First-principles data

## Sn$_{3}$Se$_{2}$S in Pnma, no. 62
r2SCAN+rVV10 results
calculated density: 5.73 g/cm^3
decomposition energy (negative if stable): 3 meV/atom
E$_{coh}$: 3.64 eV/atom

## Cu$_{3}$Ge in I4/mmm, no. 139
r2SCAN meta-GGA results
calculated density: 8.84 g/cm^3
decomposition energy (negative if stable): 40 meV/atom
E$_{coh}$: 3.85 eV/atom
DOS at E$_{F}$: 0.26 per eV per atom

## ordered Mg$_{0.25}$Hg$_{0.25}$Zn$_{0.5}$Se in I$\bar{4}$2m, no. 121
r2SCAN+rVV10 results
calculated density: 5.62 g/cm^3
decomposition energy (negative if stable): 29 meV/atom
E$_{coh}$: 2.91 eV/atom

## CuAlS2 in Pna21
r2SCAN meta-GGA results
calculated density: 3.49 g/cm^3
decomposition energy (negative if stable): 7 meV/atom
lab value: CuAlS2 (chalcopyrite, I-42d): density = 3.47 g/cm³

## PdRb$_{4}$ in P$\bar{3}$m1, no. 164
r2SCAN+rVV10 results
calculated density: 1.97 g/cm^3
decomposition energy (negative if stable): 97 meV/atom
E$_{coh}$: 1.46 eV/atom

## AlRu$_{2}$Ge$_{2}$ in P$\bar{4}$c2, no. 116
r2SCAN+rVV10 results
calculated density: 8.24 g/cm^3
decomposition energy (negative if stable): 175 meV/atom
E$_{coh}$: 5.36 eV/atom
DOS at E$_{F}$: 0.86 per eV per atom

## VNbO$_{5}$ in P4/n, no. 85
r2SCAN+U results
calculated density: 4.03 g/cm^3
decomposition energy (negative if stable): 7 meV/atom

## Ta$_{2}$Sc$_{5}$B$_{12}$ in Immm, no. 71
r2SCAN meta-GGA results
calculated density: 6.10 g/cm^3
decomposition energy (negative if stable): 46 meV/atom
E$_{coh}$: 6.67 eV/atom
DOS at E$_{F}$: 0.22 per eV per atom

## Ba3Al6Ge2O16 in P1
r2SCAN meta-GGA results
calculated density: 3.85 g/cm^3
E$_{coh}$: 5.96 eV/atom

## hexagonal PbPt
r2SCAN meta-GGA results
calculated density: 14.97 g/cm^3
decomposition energy (negative if stable): -59 meV/atom
E$_{coh}$: 4.56 eV/atom
DOS at E$_{F}$: 0.47 per eV per atom

## SnInTe$_{2}$ in R$\bar{3}$m, no. 166
rev-vdW-DF2 results
calculated density: 6.47 g/cm^3
decomposition energy (negative if stable): 14 meV/atom
DOS at E$_{F}$: 0.52 per eV per atom

## Sc$_{4}$Ca$_{6}$Li$_{2}$O$_{11}$ in P$\bar{3}$m1, no. 164
r2SCAN meta-GGA results
calculated density: 3.39 g/cm^3
decomposition energy (negative if stable): 82 meV/atom
E$_{coh}$: 5.75 eV/atom
DOS at E$_{F}$: 0.20 per eV per atom

## BiSn$_{5}$Rh$_{6}$ in P3, no. 143
r2SCAN meta-GGA results
calculated density: 11.17 g/cm^3
decomposition energy (negative if stable): 89 meV/atom
E$_{coh}$: 4.62 eV/atom
DOS at E$_{F}$: 0.32 per eV per atom

## Nb$_{3}$Zr$_{2}$C$_{4}$O in R$\bar{3}$m, no. 166
r2SCAN meta-GGA results
calculated density: 7.39 g/cm^3
decomposition energy (negative if stable): 106 meV/atom
E$_{coh}$: 7.56 eV/atom
DOS at E$_{F}$: 0.33 per eV per atom

## Cs2WO2Cl2F2 in Imm2
r2SCAN meta-GGA results
calculated density: 4.59 g/cm^3
decomposition energy (negative if stable): 29 meV/atom
E$_{coh}$: 4.59 eV/atom

## CdSr$_{2}$P$_{2}$ in Cmc2$_{1}$, no. 36
r2SCAN meta-GGA results
calculated density: 4.28 g/cm^3
decomposition energy (negative if stable): -71 meV/atom
E$_{coh}$: 3.38 eV/atom

## Pd$_{4}$La$_{3}$ in R$\bar{3}$, no. 148
r2SCAN meta-GGA results
calculated density: 8.50 g/cm^3
decomposition energy (negative if stable): 8 meV/atom
E$_{coh}$: 4.88 eV/atom
DOS at E$_{F}$: 0.60 per eV per atom

## MnO in I-4m2
r2SCAN meta-GGA results
calculated density: 4.61 g/cm^3
decomposition energy (negative if stable): -91 meV/atom
E$_{coh}$: 4.94 eV/atom
lab value: MnO (Fm-3m): density = 5.4 g/cm³ (298 K); MnO (rock-salt, Fm-3m): cohesive energy = 4.75 eV per atom

## Ta3N in R-3c
r2SCAN meta-GGA results
calculated density: 15.77 g/cm^3
decomposition energy (negative if stable): 59 meV/atom
E$_{coh}$: 7.88 eV/atom
DOS at E$_{F}$: 0.56 per eV per atom

## beta-Al2TiO5 in Cmcm
r2SCAN meta-GGA results
calculated density: 3.72 g/cm^3
decomposition energy (negative if stable): 23 meV/atom
E$_{coh}$: 6.55 eV/atom
lab value: density = 3.7 g/cm³

## TlSbS$_{2}$ in P2$_{1}$/c, no. 14
r2SCAN meta-GGA results
calculated density: 5.46 g/cm^3
decomposition energy (negative if stable): 30 meV/atom
E$_{coh}$: 3.02 eV/atom
lab value: TlSbS2 (weissbergite, P-1): density = 5.79 g/cm³

## Sr4ONH2 in R-3m
r2SCAN+rVV10 results
calculated density: 4.17 g/cm^3
decomposition energy (negative if stable): 127 meV/atom
E$_{coh}$: 3.68 eV/atom
DOS at E$_{F}$: 0.38 per eV per atom

## Lu2ZrN3 in I4/mmm
r2SCAN meta-GGA results
calculated density: 10.49 g/cm^3
decomposition energy (negative if stable): 7 meV/atom
E$_{coh}$: 6.83 eV/atom
DOS at E$_{F}$: 0.17 per eV per atom

## VAl$_{2}$BaO$_{6}$ in Cmc2$_{1}$, no. 36
r2SCAN+U results
calculated density: 4.23 g/cm^3
decomposition energy (negative if stable): 122 meV/atom